Calculated properties

DD-PBE0 predicts that F on O's site in amorphous InGaZnO4 of low density (5.24 g/cm³) (at an O site originally bonded to Ga at 1.86 Å, Ga at 1.90 Å, Zn at 2.03 Å, Zn at 2.27 Å) (remark: a learned potential made the glass; not checked against measurements; one site in one model) has a ΔE_rxn of O vacancy filling (½F2 reference, charge 0 → +1, EF = EC, negative when favored) of -3.91 eV and a ΔE_rxn of O vacancy filling (½F2 reference, charge +2 → +1, EF = EC, negative when favored) of -4.46 eV.